DFT results

Ho3Ag4Sn4 (Immm), (100) surface, ending in Ho3Ag4Sn4 over Ho3Ag4Sn4 | r2SCAN | surface energy γ: 1.21 J/m^2
Y<sub>6</sub>Ru<sub>2</sub>In(011) surface (No. 71), In-terminated, with Y beneath and, on the other side, Y-terminated, with Y<sub>2</sub>Ru beneath | r2SCAN | averaged surface energy E<sub>surf</sub>: 1.21 J/m^2 | half the trace of the mean surface stress tensor (tensile positive): 1.1 N/m
HfZrO4 (Cmmm), W on Zr's site | HSE06 | zero-phonon energy for hole capture at a centre of charge +1: 2.86 eV | Franck-Condon shift d<sub>FC</sub> for capture of a hole by a center of charge +1: 1.12 eV | mean phonon energy E<sub>ph</sub> for capture of a hole by the +1 charge state: 80 meV | lower bound on the electron–phonon coupling strength (Huang–Rhys S) for hole capture at defect charge +1: 14.0 | crossing-point barrier for nonradiative multiphonon hole capture by the center in charge state +1: 0.67 eV | luminescence peak if a centre of charge +1 captures a hole radiatively: 1.74 eV
M-type YTaO<sub>4</sub>, Cl<sub>O</sub>, 8f site at (0.16, 0.29, 0.66) | r2SCAN with HSE06 band edges (remark: further charges may be stable) | full width at half maximum of the emission band at 300 K for hole capture at charge 0: 0.66 eV
UAu<sub>2</sub>Al(001) surface (No. 62), terminated by 2 Au, with UAl beneath | r2SCAN | outward displacement of the outermost Au atoms relative to the slab centre: -0.22 Å
LiBeN (P21/c), Li vacancy, in the growth that favours it most | r2SCAN with HSE06 band edges (remark: further charges may be stable) | formation energy (E<sub>F</sub> = E<sub>g</sub>/2): 1.44 eV
MgZnTeSe(11-20) surface (No. 160), MgZnTeSe-terminated, with MgZnTeSe beneath, from the bulk band edges | r2SCAN+rVV10 | electron affinity: 3.41 eV
BaCoOS (No. 63), neutral V<sub>O</sub>, O-rich regime | r2SCAN | defect formation energy (no ionic relaxation): 4.95 eV | ΔM<sub>net</sub>: 0.0 μB
Sc2GeTe4 (C2/m), As on Ge's site, in the growth that favours it most | r2SCAN+rVV10 with HSE06 band edges (remark: further charges may be stable) | formation energy (E<sub>F</sub> = E<sub>g</sub>/2): 0.62 eV
SmRh<sub>3</sub>B(110) surface (No. 221), SmRhB-terminated, with 2 Rh beneath | r2SCAN | workfunction: 3.19 eV
ScAl3N4 (Cm), N on Al's site, site 2a at 0.49 0 0.49, in the growth that favours it most | r2SCAN with HSE06 band edges | formation energy (E<sub>F</sub> = E<sub>g</sub>/2): 6.80 eV
AlTaO<sub>4</sub> (No. 12), Al<sub>i</sub> | r2SCAN with HSE06 band edges | number of unpaired electrons in the +3 charge state: 0.00 | number of unpaired electrons in the +2 charge state: 1 | number of unpaired electrons in the +1 charge state: 0.00 | number of unpaired electrons in the -1 charge state: 0.00
Cu<sub>2</sub>Zn<sub>0.25</sub>Mg<sub>0.75</sub>SiS<sub>4</sub> (No. 31), chemically disordered alloy | r2SCAN | heat of mixing: 0.8 meV per atom | alloy interaction parameter: 0.034 eV per shared site | mass per unit volume: 3.58 g/cm3 | volume in excess of the Vegard's law prediction: 0.0 %
YScZnAl (F-43m), neutral Y vacancy, Y-rich | r2SCAN | defect formation energy (no ionic relaxation): 2.71 eV | ΔM<sub>net</sub>: 0.0 μB
Ba<sub>3</sub>CdTa<sub>2</sub>O<sub>9</sub> (No. 164), In<sub>Cd</sub> | r2SCAN with HSE06 band edges (remark: further charges may be stable) | number of unpaired electrons in the +1 charge state: 0.00 | number of unpaired electrons in the 0 charge state: 1
AlN, V<sub>N</sub>-Be<sub>Al</sub> complex | HSE06 | E<sub>b</sub> for Be<sub>Al</sub><sup>×</sup> + V<sub>N</sub><sup>••</sup> ⇌ (Be<sub>Al</sub>-V<sub>N</sub>)<sup>••</sup> (isolated defects minus complex): 2.85 eV | E<sub>b</sub> for Be<sub>Al</sub><sup>×</sup> + V<sub>N</sub><sup>•</sup> ⇌ (Be<sub>Al</sub>-V<sub>N</sub>)<sup>•</sup> (isolated defects minus complex): 2.19 eV | E<sub>b</sub> for Be<sub>Al</sub>′ + V<sub>N</sub><sup>•</sup> ⇌ (Be<sub>Al</sub>-V<sub>N</sub>)<sup>×</sup> (isolated defects minus complex): 1.46 eV | E<sub>b</sub> for Be<sub>Al</sub>′ + V<sub>N</sub><sup>×</sup> ⇌ (Be<sub>Al</sub>-V<sub>N</sub>)′ (isolated defects minus complex): 0.61 eV
FeCr<sub>2</sub>Te<sub>4</sub>(100) surface (No. 12), terminated by half a layer of Fe, with 2 Te beneath | r2SCAN | surface energy γ: 0.35 J/m^2
C<sub>15</sub>H<sub>10</sub>CdO<sub>6</sub> (No. 13), N<sub>O</sub>, 4g (0.07, 0.16, 0.97) | HSE06 | (0/−1) acceptor level above the valence band: 1.78 eV | (0/−1) acceptor level below the conduction band: 1.53 eV
SrZn<sub>2</sub>F<sub>6</sub>(10-10) surface (No. 162), terminated by 2 F, with Zn beneath, from the bulk band edges | r2SCAN | valence band maximum below the vacuum level: 8.06 eV
La<sub>2</sub>Rh<sub>5</sub>B<sub>4</sub>(010) surface (No. 69), terminated by half a layer of La<sub>2</sub>Rh, with 2 B beneath | r2SCAN | outward displacement of the outermost La atoms relative to the slab centre: -0.29 Å | outward displacement of the outermost Rh atoms relative to the slab centre: -0.16 Å
Tb<sub>3</sub>WO<sub>6</sub>(BO<sub>3</sub>) (No. 173), (11-20)-oriented surface, Tb-terminated, with TbO<sub>2</sub> beneath, from the bulk band edges | r2SCAN (remark: 4f levels left out) | electron affinity: 2.01 eV
MgSb2O4 (P42/mbc), N on O's site, site 8g at 0.18 0.68 0.25 | HSE06 | (0/−1) acceptor level above the valence band: 1.16 eV | (0/−1) acceptor level below the conduction band: 2.26 eV
SrY2O4 (Pnma), Sr vacancy | r2SCAN with HSE06 band edges (remark: further charges may be stable) | emission linewidth at 300 K for electron capture by the -1 charge state: 0.68 eV
Mn0.233Ga0.767Ni (Pm-3m), random alloy | r2SCAN | avg. NN spacing (Mn–Ni): 2.54 Å | avg. NN spacing (Ga–Ni): 2.49 Å
Cd<sub>4</sub>Te<sub>3</sub>Se (No. 25), Se<sub>Cd</sub>, 1a site (0, 0, 0), most favorable growth conditions for the defect | r2SCAN+rVV10 with HSE06 band edges (remark: further charges may be stable) | formation energy (E<sub>F</sub> = E<sub>g</sub>/2): 1.70 eV
InAlP<sub>2</sub>(101) surface (No. 122), terminated by half a layer of P, with In beneath | r2SCAN | outward displacement of the outermost P atoms relative to the slab centre: -0.37 Å
ZnBe3Te4 (P-43m), (110) surface, ending in ZnBeTe2 over Be2Te2, from the bulk band edges | r2SCAN | electron affinity: 3.10 eV
Co2B (Pnma), (001) surface, ending in Co over B | r2SCAN | surface energy γ: 2.49 J/m^2
ScNbB4 (Immm), dilute Zn solute | r2SCAN (remark: it replaces Sc; with a chemical potential of -3.29 eV for the replaced atom) | solution energy relative to the elemental solute: 1.23 eV
Al<sub>4</sub>Sb<sub>3</sub>As(210) surface (No. 215), terminated by half a layer of Al, with Al and SbAs beneath | r2SCAN+rVV10 | workfunction: 4.45 eV
DyMoO<sub>4</sub>Cl (No. 12), H<sub>i</sub> | HSE06 (remark: 4f levels left out) | (+1/0) donor level above the valence band: 2.57 eV | (+1/0) donor level below the conduction band: 1.23 eV
SrTaF<sub>7</sub> (No. 11), Li<sub>Sr</sub>, in the growth environment that most promotes this defect | r2SCAN with HSE06 band edges (remark: further charges may be stable) | formation energy (E<sub>F</sub> = E<sub>g</sub>/2): 0.25 eV